We ran HSE on an Ag_{Zn} center in chalcopyrite-type SnZnP2 (1-in-8 replacement) and found that its calculated maximum gap around the Fermi energy is 1.365 eV and its calculated gap between the highest occupied and lowest unoccupied levels is 0.000 eV. In experiments on SnZnP2 (chalcopyrite, I-42d), the band gap is 1.45 eV (300 K, direct, undoped).
When an isolated sheet of SnAs (R3m, #160) (thickness of 2 layers) is calculated with rVV10, the energy of cleavage is 0.45 J/m².